Calculated properties

C11H12ClFN2O2 [No. 2] was studied in r²SCAN+rVV10, where its modulus of elasticity in shear equals 6.6 GPa, its tensile modulus equals 17.2 GPa, its Poisson's ratio ν equals 0.29, its theoretical density equals 1.59 g/cc, its incompressibility K equals 12.3 GPa and its AU equals 7.8.
Within r²SCAN+rVV10, MgAl2Cl8 [C2/c] is found to have a modulus of elasticity in shear of 6.8 GPa, a tensile modulus of 17.2 GPa, a Poisson's ratio ν of 0.26, a theoretical density of 2.16 g/cc, an incompressibility K of 10.6 GPa and an AU of 2.3.
Sb1 Te3 Ti3 [No. 176] was studied in r²SCAN+rVV10, where its modulus of elasticity in shear equals 29.7 GPa, its tensile modulus equals 73.4 GPa, its Poisson's ratio ν equals 0.24, its theoretical density equals 5.78 g/cc, its incompressibility K equals 46.1 GPa and its AU equals 0.63.
Within r2SCAN, YPt2Al5 [Immm] is found to have a modulus of elasticity in shear of 57.4 GPa, a tensile modulus of 148 GPa, a Poisson's ratio ν of 0.29, a theoretical density of 7.15 g/cc, an incompressibility K of 118 GPa and an AU of 0.10.
Ba1 Mg5 Sn2 [No. 71] was studied in r2SCAN, where its modulus of elasticity in shear equals 30.6 GPa, its tensile modulus equals 73.0 GPa, its Poisson's ratio ν equals 0.19, its theoretical density equals 3.76 g/cc, its incompressibility K equals 39.5 GPa and its AU equals 0.14.
Within r2SCAN, Ni1 Pb3 Tb5 [No. 193] is found to have a modulus of elasticity in shear of 35.3 GPa, a tensile modulus of 89.3 GPa, a Poisson's ratio ν of 0.27, a theoretical density of 10 g/cc, an incompressibility K of 61.8 GPa and an AU of 0.15.
Within r2SCAN, Y2IrSn4 [Amm2] is found to have a modulus of elasticity in shear of 26.0 GPa, a tensile modulus of 70.0 GPa, a Poisson's ratio ν of 0.35, a theoretical density of 8.06 g/cc, an incompressibility K of 76.2 GPa and an AU of 0.42.
Within r²SCAN+rVV10, Ca1 La1 Sb1 [No. 139] is found to have a modulus of elasticity in shear of 32.9 GPa, a tensile modulus of 81.3 GPa, a Poisson's ratio ν of 0.23, a theoretical density of 5.24 g/cc, an incompressibility K of 50.9 GPa and an AU of 0.59.
fcc titanium was studied in r2SCAN, where its modulus of elasticity in shear equals 34.4 GPa, its tensile modulus equals 89.9 GPa, its Poisson's ratio ν equals 0.31, its theoretical density equals 4.55 g/cc, its incompressibility K equals 77.9 GPa and its AU equals 4.4. In the lab, Ti (P63/mmc) shows a shear modulus of 44.8 GPa (polycrystal, 298 K), a Poisson's ratio of 0.34 (>99% purity), a density of 4540 kg/m³ (at STP) and a bulk modulus of 105.1 GPa (isothermal). In the lab, Ti (hcp, P63/mmc) shows a Young's modulus of 116 GPa.
Within r2SCAN, Cu1 Ga2 Pd6 [No. 136] is found to have a modulus of elasticity in shear of 43.5 GPa, a tensile modulus of 121 GPa, a Poisson's ratio ν of 0.39, a theoretical density of 10.9 g/cc, an incompressibility K of 176 GPa and an AU of 2.2.
Within r2SCAN, ordered Ge0.4375Si0.5625 [No. 1] is found to have a modulus of elasticity in shear of 63.8 GPa, a tensile modulus of 153 GPa, a Poisson's ratio ν of 0.20, a theoretical density of 3.73 g/cc, an incompressibility K of 86.0 GPa and an AU of 0.26.
Within r2SCAN, ordered Zr0.5Ti0.5As [No. 186] is found to have a modulus of elasticity in shear of 75.4 GPa, a tensile modulus of 188 GPa, a Poisson's ratio ν of 0.25, a theoretical density of 6.35 g/cc, an incompressibility K of 125 GPa and an AU of 0.67.